When gold in an interstitial position in monoclinic HfO2 (space group P2_1/c, monoclinic) (lowest-energy configuration for each charge state) is calculated with DD-r²SCAN (remark: a doubtful state; not checked against measurements), the charge-state -1 relaxation volume, Fermi level pinned to the valence band edge is 13.6 Å3, the relaxation volume (charge state -1, electron reservoir at the CBM) is 12.3 Å3, the slope of defect formation energy vs. (001) biaxial tensile strain, charge state -1, Fermi level at VBM is -182 meV/% and the formation energy change per unit tensile strain under [100] uniaxial stress, q = -1, EF at the valence band maximum is -87 meV/%.

We ran DD-r²SCAN on the complex formed by fluorine in an interstitial position and a substitutional boron impurity at the carbon site in 4H-SiC (lowest-energy configuration for each charge state) (remark: not checked against measurements) and found that its relaxation volume in charge state 0 is 14.3 Å3, its rate of change of formation energy with (001) in-plane biaxial tensile strain at charge 0 is -205 meV/%, its minimum ∂E_form/∂ε over orientations, uniaxial tension along [100] with lateral relaxation, charge state 0 is -89 meV/% and its highest slope of formation energy vs. tensile strain among defect orientations, uniaxial stress along [100], charge 0 is -78 meV/%.